{"compound": "beta-gallium sesquioxide", "space_group": "C2/m", "system": "Ga monovacancy (VGa), charge 0, spin 1/2, on the Ga site with 4 O at a mean 1.84 Å, about C1 symmetry, nucleus: Ga with 5 O at 1.87 to 2.08 Å, part of the defect, 3.19 Å from the atom with the most spin", "method": "r2SCAN on HSE06 geometries", "remark": "this charge is never the stable one; the isotropic part lacks core polarization; in a test radical the isotropic part was over 25% off the all-electron value", "A_iso(⁶⁹Ga) [MHz]": -5.40, "dipolar hyperfine coupling T(⁶⁹Ga) (A∥ = A_iso + 2T) [MHz]": 0.34}